[rev-vdW-DF2] NiI* + * → Ni* + I* on Al-terminated Ni2Al3(10-11), with * a surface site (remark: this method puts whole depositions too far uphill): ΔE of reaction with adsorbates at infinite separation = 0.26 eV
[ωB97M-V/C-PCM//B3LYP-D4] the aqueous cleavage of the Ti-O bond of TiF3-OTi(OH)3 (a cluster model of TiO2) by water, 3 further explicit waters, in pure water, hydrolysis (remark: this method missed its lab check; includes the metal's uptake of water; the metal may hold too few waters; forms with a further bridge, which can be much lower, were left out): ΔG of the reactant complex vs. separated reactants (25 °C) = -66.8 kJ/mol, Gibbs free energy of activation for Ti–O bond cleavage at 25 °C relative to the separated reactants = -13.6 kJ/mol, G(product complex) − G(separated reactants) at 25 °C = -29.3 kJ/mol
[r2SCAN] CdS:In (wurtzite, P6₃mc) with In replacing 1.39% of the Cd atoms (2.8×10²⁰ cm⁻³), neutral dopants in a periodic supercell, lattice constants fixed at the undoped r2SCAN+rVV10 values, without SOC (remark: not checked against measurements): band velocity at EF normalised to the undoped value after correction for band folding by the dopant array = 0.97, Bloch character of the unfolded band at the Fermi energy = 92 %, In band character at EF = 6.0 %, host band weight on the substitution site before doping (at the Fermi surface) = 0.7 %
[LAK on r²SCAN geometries] amorphous In-Ga-Zn oxide (In:Ga:Zn = 5:1:3), O atom (bonded to 2 In and 2 Zn; 3.97 Å from the defect) at interstitial H (charge +1; as a hydroxyl; nearest metals Zn at 2.6 Å, In at 2.6 Å, In at 2.7 Å, In at 2.7 Å and In at 2.8 Å) (remark: such values missed their lab check; a learned potential made the glass): ¹⁷O quadrupolar coupling constant C_Q = 2.49 MHz
[r²SCAN+rVV10//rev-vdW-DF2] the reaction SiFCH3* → CH3* + SiF* on Mo/Si-terminated tetragonal MoSi2(110) (remark: the same calculation in rev-vdW-DF2 missed its lab check): activation energy from the adsorbed reactant = 0.66 eV
[r²SCAN molecular dynamics] α-quartz SiO2(0001) with a geminal silanol density of 9.7 nm⁻², one impact of a neutral 50 eV Ar atom, incident along the normal, aimed at a point 0.1 Å from the highest Si atom, on a line that passes 1.36 Å from O at the top and 1.42 Å from O 0.2 Å below the top, slab at 0 K, depths below the host's highest atom, negative above it (remark: the total energy wasn't well conserved; one trajectory, not a mean): lattice kinetic energy of the slab at time 36 fs = 27.97 eV, lattice kinetic energy of the slab at time 59.4 fs = 19.13 eV, lattice kinetic energy of the slab at time 82 fs = 15.70 eV, lattice kinetic energy of the slab at time 104.8 fs = 12.12 eV, lattice kinetic energy of the slab at time 127.7 fs = 12.87 eV, lattice kinetic energy of the slab at time 149.6 fs = 14.40 eV
[r²SCAN on HSE06 geometries] baddeleyite-type hafnium(IV) oxide, sulfur dopant on an oxygen site complexed with a strontium dopant on a hafnium site, charge -1, spin 1/2, on the O site with 3 Hf at a mean 2.08 Å, about C1 symmetry, nucleus: O with 3 Hf at 2.07 to 2.20 Å and 1 Sr at 2.42 Å, 3.02 Å from the atom with the most spin (remark: this charge is never the stable one; in a test radical the isotropic part was over 25% off the all-electron value): isotropic ¹⁷O HFCC = -10.3 MHz, ¹⁷O anisotropic hfi parameter (A∥ − a)/2 = -4.53 MHz
[ωB97M-V//ωB97X-D3(BJ)] the gas-phase oxidative addition Ir(Me-amd)(CO)2 + CH4 → IrH(Me-amd)(CH3)(CO)2, Me-amd: N,N'-dimethylacetamidinate: κ_Eck at 100 °C for the highest-lying TS = 1.9, κ_Eck at 200 °C for the highest-lying TS = 1.5, κ_Eck at 300 °C for the highest-lying TS = 1.3, κ_Eck at 400 °C for the highest-lying TS = 1.2
[HSE06 on r²SCAN+rVV10 geometries] tetragonal P42/nmc phase of HfO2 with Sr on 3.12% of the cation sublattice, 1.56% of O sites vacant for charge compensation and a further 3.12% vacant without compensation, cell and ions relaxed to zero stress, single Hf31SrO61 SQS cell (remark: not checked against measurements; the tetragonal cell is distorted, and is tetragonal only on average): E_HOMO − E_HOMO(polar Pca2_1 phase), anion-aligned = 0.80 eV, lowest unoccupied level relative to that of the polar Pca21 phase, aligned at the anions = 0.20 eV
[PBEsol ΔSCF on r²SCAN geometries] hexagonal boron nitride, carbon dopant on a boron site complexed with a magnesium dopant on a boron site, at the measured lattice, charge 0, atom: Mg with 4 N at 1.88 to 2.20 Å, part of the defect (remark: such values missed their lab check, which had only other elements; the frozen core may make Mg's shifts 10 to 20% too large): Mg 2p BE shift referenced to the magnesium-on-boron defect with charge -1 = 1.29 eV
[RPBE//r²SCAN+rVV10] GaN(0001) with 75% of the surface Ga atoms terminated by NH2 and 25% by NH3, after replacement of 2.9 NH2/nm² with Br, 1.05 nm² slab cell (remark: a rebuilt layer, which a real surface needn't reach; the polar slab has an unscreened field): shift of the vacuum level from the unmodified surface, relative to the potential deep in the slab = 1.19 eV
[HSE06] V_O in a-SnO2, mean of 15 O sites each with 3 Sn nearest neighbours, EF = E_CBM, ½O2 reference (remark: a learned potential made the glass; not checked against measurements): charged-state formation energy (q = +2) = 1.70 eV
[r2SCAN] C [Fd-3m], interstitial B, net spin 0 μB at charge +1 and 1 μB at charge 0, in a metastable form at charge +1 (remark: such energies were too low in their lab check): vertical emission energy for recombination of a conduction band electron with the defect in charge state +1 = 3.53 eV, E_opt (vertical), electron photoionization to the conduction band from charge 0 = 3.77 eV, classical (Franck-Condon) emission energy for radiative hole capture at charge 0 = 0.59 eV, E_opt (vertical), hole photoionization to the valence band from charge +1 = 0.83 eV
[HSE06] Hf0.5Zr0.5O2 (orthorhombic, (100) orientation) on SiO2 (amorphous), Si atom (bonded to 4 O at 1.58 to 1.70 Å; 1.0 Å from the defect's centre; 1.0 Å into the amorphous SiO2 from the interface) at an O vacancy with added 2 H (charge +2; 0.7 Å into the amorphous SiO2 from the interface) in a stack (remark: one small model of the interface; the alloy is an ordered stand-in; includes a wider rearrangement of the stack): q_IAO(Si) in the ground state = 1.75 e
[PBEsol] perovskite CaTiO3:Ba,Hf (4 Ba_Ca + 4 Hf_Ti per 8 f.u.), P1, one SQS, σij = 0, pseudocubic frame with a ≤ b ≤ c (remark: not checked against measurements): lattice parameter a = 3.969 Å, lattice parameter b = 3.993 Å, lattice parameter c = 4.053 Å, formula unit volume Vfu = 64.24 Å^3
[DLPNO-CCSD(T)/CBS//B3LYP-D4 plus ωB97M-V/SMD solvation] the aqueous cleavage of the Si-H bond of SiH(OH)2-H by HF2⁻, 3 further explicit waters, etchant at 1 mol/L, associative path (remark: this method missed its lab check; the change with temperature is unreliable): common logarithm of the transition-state theory (TST) rate per bond per second in 1 molar etchant at 80 °C = 2.8
[rev-vdW-DF2] Rh(CH2CHCH2)(CO)2 adsorbed on the Rh(211) surface precovered with 7.5 × 10^14 O atoms/cm², slab cell with a surface area of 1.07 nm² (remark: this method missed its lab check on clean surfaces; the layer rearranges into a higher form than its reference, and a lower one may exist; it binds differently on the clean surface): ΔE_ads relative to the clean surface (positive = weaker adsorption) = 1.85 eV
[HSE06 ΔSCF] HfO2/SiO2 on strained Si0.75Ge0.25(001) with the in-plane lattice constant of Si, O atom (bonded to 1 H at 0.98 Å, 1 Si at 1.70 Å and 1 Hf at 2.19 Å; bonded to the added H; 2.3 Å into the amorphous SiO2 from the SiO2/HfO2 interface nearest the channel's lower face) at interstitial H (charge +1; 2.8 Å into the amorphous SiO2 from the SiO2/HfO2 interface nearest the channel's lower face) in a stack (remark: atoms' shifts narrowly missed their lab check; one small model of the interface; the alloy is an ordered stand-in): O 1s XPS chemical shift from the mean line inside the amorphous SiO2 on the top face of the channel in the defect-free stack = 1.66 eV
[HSE06] monoclinic gallium sesquioxide, lithium dopant on a gallium site complexed with a titanium dopant on a gallium site, minimum-energy configuration at every charge state (remark: the supercell may bias an open shell's anisotropy; not checked against measurements): strain derivative of the defect formation energy, dE_f/dε, for biaxial tension in the (001) plane, q = +1, EF at the VBM = -132 meV/%, first derivative of the defect formation energy with respect to tensile strain, [100] uniaxial stress, q = +1, Fermi level pinned at the top of the valence band = -83 meV/%
[HSE06] α-aluminum(III) oxide [No. 167], hafnium dopant on an aluminum site complexed with a magnesium dopant on an aluminum site, charge -1, spin 1/2, about C3 symmetry, nucleus: O with 2 Al at 1.82 Å, 1 Mg at 2.13 Å and 1 Hf at 2.14 Å, 2.14 Å from the atom with the most spin, mean of 3 alike: isotropic ¹⁷O HFCC = -8.95 MHz, ¹⁷O anisotropic hfi parameter (A∥ − a)/2 = -2.64 MHz, electric quadrupole interaction constant eQV_zz/h of O-17 = -2.87 MHz, ηQ = 0.65, integrated spin magnetization in the atom's Voronoi volume = 0.029 electrons, spin-up minus spin-down s occupation in the atom's PAW sphere = 0.001 electrons
[harmonic transition-state theory on r²SCAN+rVV10//rev-vdW-DF2] reaction Ru(chd)(CO)3* → Ru(chd)(CO)2* + CO* on Ru(10-15) precovered with 5.9 NH per nm², 1.69 nm² cell, chd: 1,3-cyclohexadiene (remark: the same calculation in rev-vdW-DF2 missed its lab check on clean surfaces' barriers; the layer rearranges into a higher form than its reference, and a lower one may exist; the search may have missed a lower arrangement of the layer; may be too fast, as any rise to the separated fragments isn't counted): log10 of the reactive sticking coefficient at 300 °C, neglecting site blocking by the layer = 0.0
[RPBE//r²SCAN+rVV10] otherwise clean AlN(10-10), reaction Al(CH3)2* → AlCH3* + CH3* (decomposition of an adsorbed fragment; the group's CH3 moves to a surface Al atom that is three or more bonds from its site, and its Al atom bonds to a surface N atom that is two bonds from its site) at two bonded surface atoms (Al-H and N-Al(CH3)2), 1.23 nm² cell (remark: r2SCAN+rVV10 missed its lab check on barriers): activation energy = 0.21 eV, activation energy of the backward reaction = 0.51 eV
[ωB97M-V/C-PCM//B3LYP-D4] the aqueous cleavage of the Si-O bond of SiF3-OHf(OH)3 (a cluster model of a silicate of Hf) by OH⁻, 3 further explicit waters, etchant at 1 mol/L, associative path (remark: this method missed its lab check; the change with temperature is unreliable; the metal has fewer neighbors than in many solids, so may react far more easily than its film; the metal may hold too few waters; forms with a further bridge, which can be much lower, were left out): common logarithm of the transition-state theory (TST) rate per bond per second in 1 molar etchant at 80 °C = 5.8
[r²SCAN molecular dynamics] rearranged form of amorphous InGaZnO4 with OH, then modified (added HCl: 0.9 per nm²), recoil ejection of Cl from the surface, kick along the outward normal to the Cl atom, which has 1 Cl-In bond to the surface and is outermost, 1.16 nm² cell at 0 K, one trajectory after a recoil of 4.817 eV (remark: a learned potential made the glass): local moment μ_Cl (within atomic spheres, t = 10.3 fs) = 0.00 Bohr magnetons, local moment μ_Cl (within atomic spheres, t = 22.3 fs) = 0.00 Bohr magnetons, local moment μ_Cl (within atomic spheres, t = 34.3 fs) = 0.00 Bohr magnetons, local moment μ_Cl (within atomic spheres, t = 47.8 fs) = 0.00 Bohr magnetons, local moment μ_Cl (within atomic spheres, t = 62.8 fs) = 0.00 Bohr magnetons
[a mean-field microkinetic model on rev-vdW-DF2 (worse than guessing on published processes)] thermal ALD of tungsten films on W(110) from WBr5, with NH3 as the second reactant, doses: 10 Pa for 2 s then 100 Pa for 10 s, with 5 s purges (remark: this model missed its lab check; saturation is unsure, as dense layers rebuild the surface; no growth of W, with solid W2N favoured; that may be false, as this functional puts deposition too far uphill): net per-cycle W growth at 100 °C = 0.00 atoms/nm², net per-cycle W growth at 200 °C = 0.00 atoms/nm²
[LAK ΔSCF on r²SCAN geometries] In-Ga-Zn oxide (amorphous, 1:4:1 metal atomic ratio), O atom (of a hydroxyl; neighbours Ga at 2.03 Å (which has 5 O), In at 2.22 Å (6 O), In at 2.23 Å (5 O); H at 0.963 Å; 0.96 Å from the defect) at interstitial H (charge +1; as a hydroxyl; nearest metals Zn at 2.4 Å, Ga at 2.5 Å, Ga at 2.5 Å, In at 2.7 Å and In at 2.8 Å) (remark: a learned potential made the glass; without the cell's charged background, about 0.2 eV higher per unit of positive charge): O 1s XPS binding energy shift vs. the mean over O atoms in the defect-free film = 1.82 eV
[r2SCAN] amorphous indium-gallium oxide (1:2 In:Ga), In atom (bonded to 6 O; 3.96 Å from the defect) at interstitial H (charge -1; as H on metal; nearest metals Ga at 1.7 Å, In at 1.9 Å, Ga at 3.0 Å, Ga at 3.3 Å and In at 3.3 Å) (remark: not checked against measurements; a learned potential made the glass; usually not the lowest form at this charge; without the cell's charged background, about 0.2 eV higher per unit of positive charge; with the core hole its sign may differ): In 1s BE shift (initial state only) vs. mean In BE of the defect-free film = 0.02 eV, initial-state chemical shift of the In 1s XPS binding energy from the same atom's defect-free value = 0.09 eV
[HSE06-D3(BJ)//r²SCAN+rVV10] slab of Ge(111) whose top-layer atoms are each capped with one H, etch step (*Ge)SiH2Cl + HF(g) → *GeH + SiH2ClF(g) (HF breaking the last Si-Ge back bond), A_cell = 1.25 nm² (remark: not checked against measurements): adsorption energy of the pre-reaction complex (negative if exothermic) = -0.22 eV, E_rxn (non-interacting products minus non-interacting reactants) = -0.66 eV, final-state energy relative to the separated reactants (products still adsorbed) = -0.94 eV, E_des of the gaseous product = 0.28 eV
[r²SCAN+rVV10] rutile TiO2 with 1 Al_Ti and 1 H_i per 8-f.u. cell, film orientation: (101), in-plane lattice: clamped to RuO2, space group: P1, configuration: lowest in energy found, axes: ideal rutile cell (remark: not checked against measurements; for one orientation of the dopants; the film keeps a shear from its dopants' order): lattice parameter a = 4.658 Å, lattice parameter b = 4.410 Å, lattice parameter c = 2.951 Å
[PW6B95-D3(BJ)//ωB97X-D3(BJ)] gas-phase abstraction from GeCl2 by SiCl3 to form GeCl and SiCl4 (remark: the same calculation in ωB97M-V missed its lab check on activation energies): enthalpy of activation at 298 K (doublet pathway, from separated reactants) = -34.7 kJ/mol
[r2SCAN] hexagonal lanthanum sesquioxide, silicon dopant on a lanthanum site complexed with a silicon dopant on a lanthanum site, charge 0, C1 but nearly Cs symmetry, local vibrational mode: the 2nd highest of 6, mainly a stretch of O-Si (remark: its lab check passed, but had no case like this): vibrational isotope shift Δν in the harmonic approximation with both Si atoms of the complex changed from ²⁸Si to ³⁰Si = -6.9 1/cm, harmonic wavenumber shift Δν for ¹⁸O-for-¹⁶O substitution at one oxygen atom 1.65 Å from the defect's silicon = -27.1 1/cm
[RPBE//r²SCAN+rVV10] clean GaAs(111)A-(2×2) surface, reaction As4(g) → As4* (adsorption of a growth species), in-plane supercell area 1.66 nm² (remark: not checked against measurements): E_ads (negative for exothermic adsorption) = 0.16 eV